- ScAgZnAl (space group F-43m): r2SCAN bulk modulus 100 GPa
- Ta3Ru (space group #123): r2SCAN plasma frequency 5.30 eV, rms Fermi velocity 7.26 ×10⁵ m/s, resistivity times mean free path 13.6 ×10⁻¹⁶ Ω m², lowest plasma frequency 4.31 eV, highest plasma frequency 5.73 eV, resistivity times mean free path along best axis 11.7 ×10⁻¹⁶ Ω m²
- LaMn2Al10 (space group #63): r2SCAN electrons per atom (filled shells, La 5d) 2.5, band centre from the Fermi level (filled shells, La 5d) -2.69 eV, electrons per atom (filled shells, La 4f) 0.2, band centre from the Fermi level (filled shells, La 4f) -1.40 eV, electrons per atom (filled shells, Mn 3d) 5.9, band centre from the Fermi level (filled shells, Mn 3d) -2.23 eV
- La2Ir2Te (space group #194): r²SCAN+rVV10 plasma frequency 1.71 eV, rms Fermi velocity 3.31 ×10⁵ m/s, resistivity times mean free path 63.8 ×10⁻¹⁶ Ω m², lowest plasma frequency 1.67 eV, highest plasma frequency 1.77 eV, resistivity times mean free path along best axis 52.8 ×10⁻¹⁶ Ω m²
- RbSrZnBr5 (space group #15): r²SCAN+rVV10 shifted to the HSE06 gap refractive index at long wavelengths 1.71, electronic permittivity 2.92, refractive index at 589 nm 1.74, birefringence at long wavelengths 0.016, birefringence at 589 nm 0.018, Abbe number 34
- Mg3V5O4(BO3)4 (space group #1): HSE06 theoretical least direct gap 1.37 eV
- Mn6RuPt (space group #123): r2SCAN colour CIELAB (L*) 81, colour CIELAB (a*) -1, colour CIELAB (b*) 3, colour CIELAB (C*) 3
- Hf2Rh3Al (space group #164): r2SCAN mean Bader charge (Hf) 1.67 e, mean Bader charge (Rh) -1.66 e, mean Bader charge (Al) 1.63 e
- NaCu2NiCl6 (space group #2): r²SCAN+U net magnetic moment 0.00 μB per atom
- AlV3O9 (space group #15): r²SCAN shifted to the HSE06 gap refractive index at 589 nm (along b) 2.07, refractive index at 589 nm (at 9° from c) 2.08, refractive index at 589 nm (nearly perpendicular to the bc plane) 2.11
- Pd6SnTe2 (space group #107), 119Sn Mössbauer spectrum: r2SCAN isomer shift against CaSnO3 or SnO2 (Sn) 1.59 mm/s, quadrupole splitting (Sn) 0.28 mm/s, field gradient Vzz (Sn) -3.33 ×10²¹ V/m², field gradient's asymmetry (Sn) 0.00
- Ti2VAu (space group #40): r2SCAN electrons per atom (filled shells, Ti 3d) 3.0, band centre from the Fermi level (filled shells, Ti 3d) -1.42 eV, electrons per atom (filled shells, V 3d) 3.9, band centre from the Fermi level (filled shells, V 3d) -1.36 eV, electrons per atom (filled shells, Au 5d) 9.4, band centre from the Fermi level (filled shells, Au 5d) -5.66 eV